formula & symmetry & system & theory & remark & result & experimental value \\
\hline
MgH4O2Cl2 & C2/m & +1.12% shear strain between [001] and [010] & DFT-HSE06 & - & computed smallest direct gap 6.908 eV & - \\
ordered Zr0.25Ti0.75GeSi & C2 & - & DFT-r2SCAN & - & volume 15.6 Å³ per atom & - \\
Ag2S & Fm-3m & - & rSCAN & - & computed band gap 0.00 eV & Ag2S (α, monoclinic): band gap 1.0 eV (298 K, approximate) \\
ordered Sn0.5Ge0.5O2 & Cmmm & +2% biaxial strain in the (001) plane, other dimensions held & CHGNet 0.3.0 (machine-learned potential) & - & energy relative to the unstrained cell 9.471 meV/atom; mean in-plane stress, positive in tension 6.236 GPa & - \\
GaY3N4 & Pm & - & DFT-r2SCAN & - & computed band gap 1.49 eV & - \\
Gd2MnAlO6 & R-3 & at 16 GPa & DFT-PBE & doubtful & density of states within about 0.2 eV of the Fermi level 0.532 states/eV per atom; spin polarisation near the Fermi level 28.30 % & - \\
ordered Hf0.5Zr0.5O2 & Pc & - & DFT-PBEsol & - & density 8.057 g/cm³; mean distance to the nearest neighbour 2.074 Å; lattice constant a 5.105 Å; lattice constant b 5.186 Å; lattice constant c 5.270 Å; β of the conventional cell 99.60 ° & - \\
ZnBi2SnO6 & R3 & - & HSEsol & - & computed smallest direct gap 4.465 eV & - \\
InPO4 (indium phosphate) & I41/amd & - & MACE-MPA-0+D3(BJ) (machine-learned potential) & without LO-TO splitting & highest zone-center phonon 1001 cm⁻¹ & - \\
PbSi4CGe4 & Cm & - & PET-MAD-S 1.6 (machine-learned potential) & without LO-TO splitting & highest zone-center phonon 710 cm⁻¹ & - \\
Hf2ZrS3Se3 & P3m1 & - & PET-MAD-S 1.6+D3(BJ) (machine-learned potential) & - & shear modulus (Hill average) 23.33 GPa; Young's modulus (Hill average) 56.73 GPa; elastic constant C11 126.0 GPa; elastic constant C12 22.43 GPa; elastic constant C13 8.98 GPa; elastic constant C33 31.95 GPa & - \\
B2 FeCo & - & - & DFT-PBEsol & - & magnetic moment 2.24 μB per atom & saturation moment per atom 2.35 μB (CsCl type (B2), atomically ordered) \\
W2PtS4Se2 & Cm & - & HSE06@PBE & - & computed smallest direct gap 0.892 eV & - \\
SnPbSeTe & Pmm2 & - & DFT (LDA) & - & formation energy -0.34 eV per atom & - \\
MgBi2TiO6 & R3 & - & DFT (LDA) & - & volume 12.0 Å³ per atom & - \\
BP (boron phosphide) & P63/mmc & - & rVV10 & - & formation energy -0.07 eV per atom & BP (cubic, F-43m): formation enthalpy -29 kcal/mol (295 K, from violet phosphorus) \\
Hf3Nb3Al6C10 & P-3m1 & - & DFT-PBE & - & density of states within about 0.4 eV of the Fermi level 0.196 states/eV per atom & - \\
CuZnO2 & F-43m & - & DFT (LDA) & - & density of states within about 0.4 eV of the Fermi level 0.697 states/eV per atom & - \\
NiTlFeO4 & Pnma & - & PBE+U & - & volume 11.8 Å³ per atom & - \\
PtNi3 & P2/m & at 4 GPa & DFT-PBE & - & longest distance from Ni to its first shell of neighbours 3.085 Å; change in volume -1.935 % & - \\
ScLuAl2O6 & P21/c & - & SevenNet-l3i5 (machine-learned potential) & without LO-TO splitting & highest zone-center phonon 799 cm⁻¹ & - \\
CoNi3Cu8 & Pm-3m & - & SevenNet-0 (machine-learned potential) & - & formation energy 0.45 eV per atom & - \\
KLaBiTaO6 & P4mm & - & DFT-PBE & - & mean distance to the nearest neighbour 2.185 Å; lattice constant a 4.034 Å; mean distance from the Bi site to its 6 nearest neighbours 2.506 Å & - \\
KNi2PBr & I4mm & at 2 GPa & LAK & - & computed band gap 0.00 eV & - \\